Ag2VO(P2O7) [P21/c, no. 14] by r2SCAN+U (remark: not an altermagnet) → spin polarisation of a current along its best direction 0.00 %, largest altermagnetic splitting 0.00 eV, mean altermagnetic splitting 0.000 eV
Zr11VO24 [P1] by r2SCAN+U (remark: not an altermagnet) → spin polarisation of a current along its best direction 0.00 %, largest altermagnetic splitting 0.00 eV, mean altermagnetic splitting 0.000 eV
Ba2Mn2O5 [Ama2, no. 40] by DFT-r2SCAN (remark: not an altermagnet) → spin polarisation of a current along its best direction 0.00 %, largest altermagnetic splitting 0.00 eV, mean altermagnetic splitting 0.000 eV
Fe2VO5 [C2/c, no. 15] by r2SCAN+U (remark: not an altermagnet) → spin polarisation of a current along its best direction 0.00 %, largest altermagnetic splitting 0.00 eV, mean altermagnetic splitting 0.000 eV
ThFeC [P42/mmc, no. 131] by DFT-r2SCAN → spin polarisation of a current along its best direction 0.00 %, largest altermagnetic splitting 0.00 eV, mean altermagnetic splitting 0.000 eV, lead of the best altermagnetic order over the best other -361.9 meV per magnetic atom
NiWO4 [I41md] by r2SCAN+U (remark: not an altermagnet) → spin polarisation of a current along its best direction 0.00 %, largest altermagnetic splitting 0.00 eV, mean altermagnetic splitting 0.000 eV
Ce2MnSe4 [P21] by DFT-r2SCAN (remark: not an altermagnet, but too close in energy to one to be ranked) → spin polarisation of a current along its best direction 0.00 %, largest altermagnetic splitting 0.00 eV, mean altermagnetic splitting 0.000 eV
Ba3Ti4O9 [C2, no. 5] by r2SCAN+U (remark: not an altermagnet) → spin polarisation of a current along its best direction 0.00 %, largest altermagnetic splitting 0.00 eV, mean altermagnetic splitting 0.000 eV
CuCr3TeS4 [Pna21, no. 33] by DFT-r2SCAN → spin polarisation of a current along its best direction 0.00 %, largest altermagnetic splitting 0.00 eV, mean altermagnetic splitting 0.000 eV, lead of the best altermagnetic order over the best other -2.4 meV per magnetic atom
LiMnMoO4F [C2/c] by DFT-r2SCAN (remark: not an altermagnet) → spin polarisation of a current along its best direction 0.00 %, largest altermagnetic splitting 0.00 eV, mean altermagnetic splitting 0.000 eV
Mg4Mo2O9 [C2/c, no. 15] by r2SCAN+U (remark: not an altermagnet) → spin polarisation of a current along its best direction 0.00 %, largest altermagnetic splitting 0.00 eV, mean altermagnetic splitting 0.000 eV
VAs2O5 [Cmc21] by r2SCAN+U → spin polarisation of a current along its best direction 0.00 %, largest altermagnetic splitting 0.00 eV, mean altermagnetic splitting 0.000 eV, lead of the best altermagnetic order over the best other -0.5 meV per magnetic atom
DyV2O4 [Fddd, no. 70] by r2SCAN+U → spin polarisation of a current along its best direction 0.00 %, largest altermagnetic splitting 0.00 eV, mean altermagnetic splitting 0.000 eV, lead of the best altermagnetic order over the best other -0.9 meV per magnetic atom
wurtzite MnO [P63mc, no. 186] by r2SCAN+U → spin polarisation of a current along its best direction 0.00 %, largest altermagnetic splitting 0.00 eV, mean altermagnetic splitting 0.000 eV, lead of the best altermagnetic order over the best other -46.0 meV per magnetic atom
Sr2Ca2NiMnNb2O12 [Cc, no. 9] by DFT-r2SCAN (remark: not an altermagnet) → spin polarisation of a current along its best direction 0.00 %, largest altermagnetic splitting 0.00 eV, mean altermagnetic splitting 0.000 eV
Li4CrNbW2O12 [P1, no. 1] by r2SCAN+U → spin polarisation of a current along its best direction 0.00 %, largest altermagnetic splitting 0.00 eV, mean altermagnetic splitting 0.000 eV